crystal	space group	theory	formation energy referenced to the P3m1 phases of MgCdS$_2$ and MgCdTe$_2$ [meV atom⁻¹]
MgCdTeS	Cm	PET-MAD-S 1.6+D3(BJ) (machine-learned potential)	31.92